First-principles data

Ge3Mo2Si in #5; r²SCAN; average nearest-neighbor distance at the 10-coordinate Mo site: 2.715 Å
AlAu in #187, (3,3) superlattice; r²SCAN; mean atomic volume: 16.9 Å³/atom
RhW2 in #227; SevenNet-l3i5 (machine-learned potential); formation energy per atom: 0.33 eV atom⁻¹
bixbyite In2O3 in #206, biaxial ε_∥ = +3%, (111) plane; GGA-PBEsol; frequency of the lowest Γ-point optical mode (negative values denote imaginary frequencies): 93.75 cm-1
B4PAsSb2 in I-42m; GGA-PBEsol; formation energy per atom: 0.15 eV atom⁻¹
Ge2O7ScY in #5, biaxial ε_∥ = -1.6%, (001) plane; r²SCAN; mean atomic volume: 12.9 Å³/atom
YNaSe2 in P-3m1; r2SCANh; calculated E_g^dir: 3.636 eV
Bi2Te2Se in Immm; r2SCAN+D4; calculated E_g^dir: 0.348 eV [experiment: Bi2Te2Se (R-3m): band gap = 0.3 eV (n-type)]
MgScSe2 in #123; PET-OMat-S (machine-learned potential); frequency of the lowest Γ-point optical mode (negative values denote imaginary frequencies): 73.05 cm-1
IrNi2 in #187; optB88-vdW; formation energy per atom: 0.08 eV atom⁻¹
Ga3N2Sb in #36; HSE (remark: without LO-TO splitting); maximum zone-center phonon frequency (no LO-TO splitting): 594 cm-1
P2Ru2Sr in #139; SevenNet-0 (machine-learned potential); mean atomic volume: 18.7 Å³/atom
Ag2Au in #63; r²SCAN; electron-phonon resistivity at 300 K: 3.2 μΩ-cm
Al2Ga4PAs5 in Pmm2; AM05; orientationally averaged effective hole mass (harmonic average): 0.177 m0
Cu4S3Se3Zr2 in #8, biaxial ε_∥ = -4.5%, (001) plane; PET-MAD-S 1.6 (machine-learned potential); total energy per atom referenced to zero strain: 29.53 meV/atom; mean in-plane stress σ_∥ (positive = tensile): -5.486 GPa
CaCu2Pb2Sc in #164, +1.5% biaxial strain parallel to (0001), zero out-of-plane strain; GGA-PBEsol; D(E) averaged from about 0.2 eV below to about 0.2 eV above E_F: 0.479 states/eV per atom; mean in-plane stress σ_∥ (positive = tensile): 2.419 GPa
Cd2HgS4Zn in #160, +2% strain applied along the [1-100] axis; r²SCAN (remark: without LO-TO splitting); maximum zone-center phonon frequency (no LO-TO splitting): 321 cm-1
BaSnSr in #216; GGA-PBEsol; Hill-averaged shear modulus G_H: 11.84 GPa; VRH Young's modulus: 30.55 GPa; C11: 46.41 GPa; C12: 13.09 GPa; C44: 9.40 GPa
w-AlN, biaxial ε_∥ = -2.4%, (11-20) plane; vdW-DF2; total energy per atom referenced to zero strain: 15.80 meV/atom; mean in-plane stress σ_∥ (positive = tensile): -9.544 GPa
Be3HgTe4 in #215, biaxial ε_∥ = +3%, (110) plane; LDA; frequency of the lowest Γ-point optical mode (negative values denote imaginary frequencies): 52.75 cm-1
V2Co in I4/mcm; BEEF-vdW; bulk modulus K: 204 GPa
Al5As4Sb in #71; SCAN (remark: doubtful: it includes the strain energy of another functional's geometry); formation energy per atom: -0.18 eV atom⁻¹
Pt2S3Te in #156, +3% biaxial strain parallel to (0001), zero out-of-plane strain; r2SCAN+D3(BJ); calculated electronic band gap: 0.00 eV
Re2S2Se4W in #8; rVV10 (remark: doubtful: the gap is so narrow that the bands may be crossed or inverted); calculated electronic band gap: 0.05 eV